Calculated properties

A-type La<sub>2</sub>O<sub>3</sub>, nearest-neighbor Ge<sub>La</sub>–N<sub>O</sub> pair, charge +2, on the O site with 4 La at 2.37 to 2.45 Å, atom: N with 1 O at 1.52 Å, 1 Ge at 1.86 Å and 2 La at 2.59 to 2.60 Å, part of the defect; HSE06 ΔSCF on r2SCAN geometries (remark: such values missed their lab check); N 1s BE shift referenced to the nitrogen-on-oxygen defect with charge -1: 3.92 eV
bare monoclinic-phase HfO<sub>2</sub> (001) substrate, F atom (in BF2; bonded to B) of reacted BF3 (split into BF2 (on Hf and O) and F (on Hf)), coverage 0.95 per nm²; r2SCAN ΔSCF on r2SCAN+rVV10 geometries (remark: its lab check passed, but had no case like this; the surface is metastable, as it has a lower form; other products may be lower); F 1s binding energy (referenced to the vacuum level of the adsorbate-free surface, calibrated to one measured line): 691.26 eV
TiSi<sub>2</sub>O<sub>6</sub> in the amorphous state, reaction Si-O + NH3 → Si-NH2 + H-O of one molecule with one Si-O bond, at one 1.63 Å bond picked as typical, with the attacked Si bonded to 4 O, and the leaving O to 2 Si at an angle of 126° to the bond; transition-state theory on r2SCAN+rVV10 (remark: not checked against measurements; a learned potential made the glass; other bonds change too; includes the molecule's move from another atom, where it may react more easily; no tunnelling or back reaction); pre-exponential factor including the ZPE term at 25 °C (log10 of the value in s⁻¹): 14.4; pre-exponential factor including the ZPE term at 400 °C (log10 of the value in s⁻¹): 13.3; pre-exponential factor including the ZPE term at 900 °C (log10 of the value in s⁻¹): 12.9
alpha-quartz SiO2 in P3221, S on O's site next to interstitial Li, net spin 0 μB at charge +1 and 1 μB at charge 0; HISS (remark: one charge is never the lowest (negative U); the pair isn't bound at some charges; one vibration describes it poorly; such values missed their lab check); Huang–Rhys factor in charge state +1, starting from the geometry of charge state 0: 97; effective mode energy in charge state +1, one-dimensional +1/0 configuration coordinate: 49 meV; effective mode energy in charge state 0, one-dimensional +1/0 configuration coordinate: 36 meV; free-to-bound emission linewidth at 0 K (hole capture in charge state 0): 0.64 eV
reaction Ni(Me-amd)2* → Ni(CH3NC(CH3)NCH2)(Me-amd)* + H* on Ni/Si-terminated NiSi(010) (axes b < a < c), Me-amd: N,N'-dimethylacetamidinate; r2SCAN+rVV10//rev-vdW-DF2 (remark: the same calculation in rev-vdW-DF2 missed its lab check; the surface itself rearranges; the barrier may be too low, as DFT didn't follow the whole path); forward barrier E<sub>a</sub>,fwd, referenced to the adsorbed reactant: 1.19 eV; E<sub>TS</sub> − E(gas-phase reactant): -4.33 eV
amorphous InGaZnO4 with 6.9 OH per nm², band of the O-H stretch of hydrogen-bonded OH bonded to two Zn (one mode per cell) at the reacting site before the step O-H* + O-SiH2(NHtBu)* → (O)2SiH2* + tBuNH2 (earlier: SiH2(NHtBu)2 binds at O-H and loses NHtBu as tBuNH2), 1.2 nm² cell; r2SCAN+rVV10 (remark: not checked against measurements; one small patch, and a learned potential made the glass); integrated IR absorption intensity per cell, polarised along the surface normal: 19 km/mol
Si on Hf's site near the interface of HfO2 on Si(001), 6.2 Å into the amorphous HfO2 from interface 2, the lower (001) face of Si against HfO2, at a site bonded to 6 O; HSE06 (remark: one site in one model); total spin magnetic moment (q = 0): 0.00 μ_B; shortest bond distance from the Si atom, to a neighbouring O, charge state 0: 1.633 Å; intrinsic atomic orbital (IAO) partial charge of Si in charge state 0: 1.71 e
a single W adatom on Ta(110) with Mn in a quarter of its top layer; RPBE (remark: not checked against measurements; the clean slab's structure differs between functionals; the added element's arrangement is assumed); ΔE<sub>hop</sub>, easy direction: 1.527 eV; E<sub>a</sub> (exchange mechanism, adatom with surface atom): 0.404 eV
TiAl<sub>3</sub> in I4/mmm, #139, point defect Sb<sub>Ti</sub>; r2SCAN (remark: not checked against measurements); dissolution energy of Sb with elemental bulk Sb and Ti as reference states: 3.86 eV
C diffusion along the Σ27 (115)[1-10] symmetric tilt grain boundary in fcc Cu; RPBE (remark: the same calculation in r2SCAN missed its lab check); ΔE<sub>seg</sub> (reference: most stable solute site in bulk Cu, negative = segregation favored): -0.41 eV
β-Si3N4(0001) with 6.0 NH2 and 6.0 NH per nm², etch step (*N)2(*NH)Ge(NH2) + HCl(g) → (*N)2(*NH)GeCl + NH3(g) (HCl replacing NH2; Ge in place of the reacting Si atom), 1.50 nm² cell; HSE06-D3(BJ)//r2SCAN+rVV10 with a ωB97M-V cluster correction (remark: not checked against measurements); energy of the separated products relative to the separated reactants: -0.65 eV; ΔE (separated reactants → adsorbed products): -0.91 eV; desorption energy E<sub>des</sub> of the volatile product: 0.26 eV
Hf at the Σ5 (001) twist boundary in body-centred cubic Mo, one solute atom per 0.99 nm²; r2SCAN (remark: not checked against measurements); surface segregation energy from a substitutional site in bulk Mo, solute at its most stable site on either fracture surface (negative if bound): -0.79 eV